With PBEsol+U, we obtain for Ba₂NiPtO₆ (P3m1) (remark: doubtful: it includes the strain energy of another functional's geometry) an alloy formation enthalpy from the P63mc parent compounds BaNiO₃ and BaPtO₃ of 1.206 meV/atom.